First-principles data

AsTe (space group Fm-3m), -0.5% uniaxial strain along [001]
functional: r²SCAN+D3(BJ)
density of states within about 0.2 eV of the Fermi level: 0.465 states/eV per atom
mean Fermi velocity: 16.13 10⁵ m/s
energy relative to the unstrained cell: 0.281 meV/atom
uniaxial stress, positive in tension: -0.720 GPa

Rh4Co6NiRu (space group P-1)
functional: HSE
density of states within about 0.4 eV of the Fermi level: 0.416 states/eV per atom
spin polarisation near the Fermi level: -35.59 %
largest spin moment on one atom: 2.261 μB

CaH2 (space group Fm-3m), -0.5% biaxial strain in the (001) plane
functional: GGA-PBEsol
energy relative to the unstrained cell: 0.285 meV/atom
mean in-plane stress, positive in tension: -0.532 GPa

Ti4GaC2O (space group P-6m2)
functional: HSE
lowest optical phonon at the zone centre (negative if imaginary): 106.5 cm⁻¹

NpC6 (space group P4/mmm)
functional: GGA-PBEsol
remark: not the ground state
volume: 8.9 Å³ per atom

Hf2VTe6 (space group C2/m)
functional: HSE06+D3(BJ)
largest spin moment on one atom: 1.895 μB

Pd2TeSeS2 (space group P1), P1 configuration, 44% heteroatomic pairs
functional: r²SCAN
remark: doubtful: it includes the strain energy of another functional's geometry
energy of formation: -0.31 eV per atom

InGa2TeSe2 (space group P3m1), under biaxial strain of +1% in the (0001) plane
functional: PET-OMAD-S+D3(BJ) (machine-learned potential)
energy relative to the unstrained cell: 1.496 meV/atom
mean in-plane stress, positive in tension: 0.896 GPa